When bis(cyclopentadienyl)dihydridomolybdenum adsorbed on a full inhibitor layer of bis(dimethylamino)dimethylsilane (bound by SiMe2(NMe2)2 → SiC6H17N2* + ½ H2; 2.0 per nm²), less one molecule per cell, on bare Mo(110) (1.54 nm² cell) is calculated with r²SCAN+rVV10, the shortest distance from the molecule's H to the surface's Mo is 1.87 angstrom, the closest Mo···Mo contact between the adsorbed molecule and the surface is 2.66 angstrom, the Δz of the precursor's Mo from the undisturbed layer's top heavy atom, positive above it is -2.5 angstrom and the adsorbate net charge from Bader analysis is -1.23 e.